Simulation summary

[WC] SrAuCuSi2 in I-4m2: N(E) within ~0.2 eV of E_F = 0.308 states/eV per atom
[HISS] AuZr2Ge2(1 0 0) in P4/mbm, #127, slab thickness = 13.6 Å: N(E) within ~0.2 eV of E_F = 0.393 states/eV per atom